According to r2SCAN, bcc Mo Σ5 (310)[001] symmetrical tilt grain boundary with Al impurity (substitutional at a Mo site 1.2 Å from the GB plane, one solute per 0.78 nm²) (remark: this method missed its lab check) has a segregation energy ΔE<sub>seg</sub> from a bulk Mo substitutional site (negative if bound) of -0.14 eV.